Simulation summary

[PBE0-D3(BJ)] the gas-phase reaction Zr(SiMe3)(OMe)3 → Zr(OMe)3 + SiMe3: Zr-L bond length in the reactant (L = leaving ligand, bound through Si) = 2.766 Å, overall Wiberg-Mayer bond order between the leaving ligand and the rest of the complex = 0.83, relaxed force constant of the dissociating bond = 101 N/m, QTAIM charge of the leaving ligand in the reactant = -0.40 e, bond snapping energy (electronic, unrelaxed fragments) = 253 kJ/mol